Calculated properties

Q: What does r²SCAN+rVV10 give for the (110) surface of Ce3HgO (space group Pm-3m)?
A: The WF is 3.0 eV.

Q: What does DFT-r2SCAN give for Y2CTe (10-14) (space group R-3m, No. 166)?
A: The WF is 3.6 eV.

Q: What does DFT-r2SCAN give for SnIrSe (100) (space group P2_1, No. 4)?
A: The WF is 4.8 eV.

Task: estimate the DFT-r2SCAN result for BaNiSi2 (010) (space group Cmcm, No. 63) (NM calculation).
Answer: WF 1.5 eV

Task: estimate the DFT-r2SCAN result for the (001) surface of Ti2Ru (space group I4/mmm).
Answer: WF 3.9 eV

Task: estimate the DFT-r2SCAN result for B32 LiZn (110).
Answer: WF 3.8 eV

Q: What does DFT-r2SCAN give for the (10-1) surface of Ba3PdCd3 (space group C2/m)?
A: The WF is 2.5 eV.

Task: estimate the DFT-r2SCAN result for Hf4Ru5In (105) (space group P4/mmm, No. 123).
Answer: WF 4.4 eV

Q: What does DFT-PBEsol give for PtGe2 (110) (space group Pnnm, No. 58)?
A: The WF is 4.4 eV.

Task: estimate the DFT-r2SCAN result for Hf2AlSi2 (112) (space group Immm, No. 71).
Answer: WF 4.3 eV

Q: What does r²SCAN+rVV10 give for Sc2AgAl (110) (space group P4/mmm, No. 123)?
A: The WF is 3.8 eV.

Task: estimate the DFT-r2SCAN result for ZrTi2 (30-31) (space group P6/mmm, No. 191).
Answer: WF 3.2 eV

Task: estimate the r²SCAN+rVV10 result for SrTh2As3 (105) (space group Immm, No. 71).
Answer: WF 2.9 eV

Q: What does DFT-r2SCAN give for Heusler Fe2MnSi (331)?
A: The WF is 4.2 eV.

Q: What does DFT-r2SCAN give for alpha-MoGe2 (100)?
A: The WF is 4.8 eV.

Task: estimate the r²SCAN+rVV10 result for the (12-30) surface of SrMo3Te3 (space group P63/m).
Answer: WF 3.4 eV

Q: What does DFT-r2SCAN give for W15MnB16 (001) (space group C2, No. 5)?
A: The WF is 4.6 eV.

Task: estimate the DFT-r2SCAN result for GaTi4N3 (10-10) (space group P6_3/mmc, No. 194).
Answer: WF 3.4 eV

Task: estimate the DFT-r2SCAN result for Chevrel phase CaMo6S8 (01-12).
Answer: WF 5.2 eV

Q: What does r²SCAN+rVV10 give for CaZrNi2As2 (10-14) (space group P6_3/mmc, No. 194) (NM calculation)?
A: The WF is 3.8 eV.

Task: estimate the DFT-r2SCAN result for ThPdGa5 (113) (space group P4/mmm, No. 123).
Answer: WF 4.1 eV

Task: estimate the DFT-r2SCAN result for Hf2ZnSb3 (001) (space group P-4m2, No. 115).
Answer: WF 4.6 eV

Q: What does DFT-r2SCAN give for the (40-1) surface of Cu3Sn4 (space group C2/m)?
A: The WF is 4.3 eV.

Q: What does DFT-r2SCAN give for the (010) surface of MgPt2Ga2 (space group Pmmn)?
A: The WF is 4.2 eV.

Q: What does DFT-PBEsol give for the (010) surface of Sm3Co2Ge3 (space group Cmcm) (no spin)?
A: The WF is 2.7 eV.

Task: estimate the DFT-r2SCAN result for L10 FePd (201) (space group P4/mmm, No. 123).
Answer: WF 4.3 eV

Task: estimate the DFT-r2SCAN result for the (10-11) surface of Ti4ZnN2 (space group P63/mmc).
Answer: WF 3.8 eV

Task: estimate the r²SCAN+rVV10 result for KMg5Pt2 (010) (space group Immm, No. 71).
Answer: WF 3.3 eV

Q: What does DFT-r2SCAN give for Y5Ga3 (10-12) (space group P6_3/mcm, No. 193)?
A: The WF is 3.4 eV.

Q: What does DFT-r2SCAN give for the (0001) surface of Li2Sc3Pt3 (space group P63/mcm)?
A: The WF is 3.3 eV.

Task: estimate the DFT-r2SCAN result for the (312) surface of Th2Al (space group I4/mcm).
Answer: WF 3.3 eV

Q: What does DFT (LDA) give for HoGeSi (041) (space group Cmcm, No. 63)?
A: The WF is 4.5 eV.